1. amorphous SiO2 with 4.1 F per nm², etch step (*O)2SiF2 + COF2(g) → (*O)SiF3 + *OCOF (COF2 breaking the Si-O back bond; once the site has reacted with 1 HF), at the Si that starts bonded to F at 1.56, F at 1.57, O at 1.60 and O at 1.60 Å, whose 1.60 Å bond breaks, 1.45 nm² cell: HSE06-D3(BJ)//r2SCAN+rVV10 with a CCSD(T) cluster correction (remark: not checked against measurements; one patch of a glass that a learned potential made; one site of one small amorphous model; the surface is metastable, as it has a lower form) ΔE_ads prior to reaction (< 0 when bound) -0.36 eV, E(product) − E(separated reactants) -0.55 eV
2. β-Si3N4(0001) with 6.0 NH2 and 6.0 NH per nm², reaction N-H* + HfI4 → N-HfI3* + HI (first ligand exchange), 1.50 nm² cell: rev-vdW-DF2//r2SCAN+rVV10 (remark: not checked against measurements) adsorption energy of the reactant before it reacts (negative values mean binding) -0.98 eV
3. mixed OH- and H-terminated Ge(100)-(2×1), one of each on every dimer, OH all on one side of the dimer row, reaction O-H* + ZnEt2 → O-ZnEt* + C2H6 (first ligand exchange), slab model with a 1.28 nm² lateral cell: rev-vdW-DF2//r2SCAN+rVV10 (remark: not checked against measurements) adsorption energy of the reactant before it reacts (negative values mean binding) -0.65 eV, overall reaction energy, from separated reactants to separated products -1.30 eV, pre-desorption reaction energy, from separated reactants to adsorbed products -1.43 eV, desorption energy of the gaseous product 0.12 eV
4. Ti(0001) surface, no adsorbates or surface termination groups, reaction N2H4 → NH2* + NH2* (dissociative adsorption), slab model with a 1.19 nm² lateral cell: rev-vdW-DF2//r2SCAN+rVV10 (remark: not checked against measurements; its electronic state is in doubt; r2SCAN+rVV10's magnetism here may be an artefact) adsorption energy of the reactant before it reacts (negative values mean binding) -1.64 eV, energy of the product relative to the separated reactants -5.38 eV